Simulation summary

When SnSiGe₂(110) (space group Imm2) (7.8 Å film, hydrogen-capped) is calculated with hybrid DFT (HSE06), the ionization potential is 5.19 eV.

When Ti₆CoCu₅(001) (space group C2/m) (12.6 Å film) is calculated with DFT (PBEsol), the magnetic moment is 0.17 μB/atom.

We ran MS-B86bl on yttrium substituting for niobium in A15 Nb₃Sn (space group Pm3̄n) (1 in 24) and found that its electronic DOS in a window of about ±0.4 eV centered on the Fermi energy is 1.091 states/eV per atom.

When tetragonal double perovskite Sr₂ZnWO₆ is calculated with DFT (r2SCAN), the enthalpy of formation is -2.71 eV atom⁻¹.

When CdAl₄Sb₄S(112̄0) (space group R3m) (6.5 Å film) is calculated with DFT (r2SCAN), the ionization potential is 5.25 eV.

When a (100) slab of LaAu₃Al₃ (about 9 Å thick (on the ordered crystal's own axes), with Tl for the outermost Al) is calculated with DFT (PBEsol), the WF is 4.06 eV.

We ran DFT (PBEsol) on a neutral missing silicon atom (site 2 of 8) in GeSi₈C (space group Imm2) (50-atom cell, from the pure elements) and found that its ΔEf is 1.44 eV.

We ran SOGGA on Ca₂Mg₃Au₂Ga(010) (space group Cm) (6.5 Å film) (remark: doubtful: it includes the strain energy of another functional's geometry) and found that its surface formation energy is 0.97 J/m².

When neutral gallium on the indium site (site 4 of 5) in In₅GaSe₆ (space group P3m1) (36-atom cell, from the pure elements) is calculated with r2SCAN+D3(BJ), the ΔEf is 0.04 eV.

When the (010) surface of Ti4Ir3 (space group P-1) (11.5 Å film) is calculated with DFT (r2SCAN), the electronic DOS in a window of about ±0.2 eV centered on the Fermi energy is 0.800 states/eV per atom.

When BaCaZn (space group C2/m) is calculated with DFT (PBEsol), the V/N is 36.6 Å³ per atom.

When HfZr₂Ga₂(100) (space group P4/mbm) (10.8 Å film) is calculated with r2SCAN+SOC (remark: doubtful: it includes the strain energy of another functional's geometry), the surface formation energy is 2.21 J/m².

We ran DFT (r2SCAN) on TiV₃C₂P₂ (space group P3m1) and found that its electronic DOS in a window of about ±0.2 eV centered on the Fermi energy is 0.358 states/eV per atom.

When a neutral missing sulfur atom (site 1 of 4) in TiMo₃S₈ (space group Pmm2) (24-atom cell, from the pure elements) is calculated with r2SCAN+D3(BJ), the ΔEf is 2.61 eV.

When NbSn₂Se₃S₃ (space group Cm) is calculated with r2SCAN+D3(BJ), the theoretical energy band gap is 0.00 eV.

When neutral rhodium on the hafnium site in HfRhP (space group P31m) (27-atom cell) is calculated with DFT (r2SCAN), the electronic DOS in a window of about ±0.4 eV centered on the Fermi energy is 0.486 states/eV per atom.

When LaHS₂ (space group P2₁/m) is calculated with GAM (remark: doubtful: the cell is unstable against strain in DFT), the bulk modulus B0 is 41 GPa.

When Mn₂Fe₂Co(112̄0) (space group R3m) (3.6 Å film) is calculated with DFT (r2SCAN), the magnetic moment is 3.21 μB/atom.

When In₃AlSbP₂As (space group Ima2) is calculated with DFT (PBEsol), the mixing enthalpy with respect to Amm2 In₃AlP₃As and Amm2 In₃AlSb₃As is 34.26 meV per atom.

We ran DFT (r2SCAN) on Na₂AgCl₃(001) (space group Immm) (11.7 Å film) and found that its ionization potential is 5.22 eV.

We ran mTASK on Zr₂Si(001) (space group I4/mmm) (7.6 Å film) and found that its WF is 2.19 eV.

We ran hybrid DFT (HSE06) on a sheet of AlGeTe3 and found that its WF is 5.36 eV.

When lead substituting for titanium in TiAl₂ (space group C2/m) (1 in 18) is calculated with PET-OMat-S (machine-learned potential), the energy of substitution is 3.55 eV.

We ran DFT (PBEsol) on Ga₂SiS(110) (space group I4̄2d) (7.8 Å film) and found that its ionization potential is 5.11 eV.

When phosphorus substituting for tellurium (site 1 of 4) in PtSTe (space group Pm) (1 in 8) is calculated with r2SCAN+D3(BJ), the lattice constant a is 6.548 Å, the cell length b is 3.778 Å, the unit-cell parameter c is 10.09 Å, the ⟨d⟩ from the doped site to its 3 NNs is 2.423 Å and the relative change in mean atomic volume is -4.766 %.

We ran hybrid DFT (HSE06) on CaTaNO₂ (space group I4/mcm) and found that its V/N is 12.1 Å³ per atom.

We ran DFT (r2SCAN) on Nb2Pt (space group C2/m) and found that its lattice constant a is 4.172 Å, its cell length b is 3.763 Å, its unit-cell parameter c is 6.787 Å, its density is 12.47 g/cc, its mean NN distance is 2.803 Å and its average distance between Pt and its 12 nearest neighbours is 2.852 Å.

We ran mBEEF on Al₅P₃As₂ (space group Cm) (remark: doubtful) and found that its average electron effective mass is 0.34 m₀.

When gallium substituting for aluminum in Ti₇Al (space group Fm3̄m) (1 in 4) is calculated with rev-vdW-DF2 (remark: doubtful: it includes the strain energy of another functional's geometry), the energy of substitution is -0.19 eV.

When a nanosheet of Hf₂VS₄Se₂ (space group C2/m) (1 layer) is calculated with HSE06+D3(BJ), the magnetic moment is 0.11 μB/atom.

We ran DFT (r2SCAN) on AuSnBi (space group R3) and found that its density is 10.74 g/cc, its mean NN distance is 2.810 Å, its lattice constant a is 6.902 Å, its unit-cell parameter c is 17.70 Å and its average distance between Bi and its 4 nearest neighbours is 2.942 Å.

We ran DFT (r2SCAN) on a neutral missing indium atom (site 2 of 4) in In₂AlAsSb₂ (space group Pm) (24-atom cell) and found that its average displacement of first-nearest-neighbor atoms away from the defect site is -0.289 Å and its maximum atomic displacement in the host lattice is 0.572 Å.